{"compound": "α-quartz SiO₂(0001) with a surface F density of 9.7 nm⁻²", "system": "etch step (*O)2SiF2 + HF(g) + H2O(g) → (*O)SiF3 + *OH + H2O(g) (HF breaking the Si-O back bond, with H2O as the proton's relay), 1.44 nm² surface cell", "method": "r²SCAN+rVV10", "remark": "a state may be no true minimum", "length of the new Si-F bond in the product [Å]": 1.57, "length of the new O-H bond in the product [Å]": 0.96}